DFT results

Ti4Cu3Hg in I4/mmm by hybrid DFT (HSE06) → volume 15.3 Å³ per atom